Calculated properties

bare monoclinic WO3(001), ordered monolayer of the phosphonic acid C6H2F5O3P (R-PO(OH)2 → RPO3H* + H*, R = pentafluorophenyl, H* on a surface anion), 1.84 molecules per nm², 1 per cell; rev-vdW-DF2 (remark: protons moved, so the layer isn't quite the equation's product); average number of bonds to the surface: 1 per molecule; molecule–substrate bond length d(O–W): 2.15 Å
bare Cu(100), ordered monolayer of the alkyne C8H6 (R-C≡CH → RCC* + ½ H2, R = phenyl), 5.26 molecules per nm², 2 per cell; rev-vdW-DF2; average number of bonds to the surface: 5 per molecule; mean bonding distance between carbon in the molecule and copper in the surface: 2.08 Å
bare (10-10) surface of AlN, ordered monolayer of the phosphonic acid C7H9O3P (R-PO(OH)2 → RPO3H* + H*, R = benzyl, H* on a surface anion), 3.24 molecules per nm², 1 per cell; rev-vdW-DF2 (remark: protons moved, so the layer isn't quite the equation's product); average number of bonds to the surface: 2 per molecule; mean bonding distance between oxygen in the molecule and aluminum in the surface: 1.76 Å
bare Al(111) substrate, ordered monolayer of the thiol C6H6S (R-SH → RS* + ½ H2, R = phenyl), 4.84 molecules per nm², 2 per cell; rev-vdW-DF2; average number of bonds to the surface: 2 per molecule; mean bonding distance between sulfur in the molecule and aluminum in the surface: 2.48 Å